First-principles data

compound  space group  case  theory  calculated minimum direct energy gap [eV]
MgAl2O4 spinel  Fd-3m  on the r2SCAN structure  CAM-B3LYP  10.57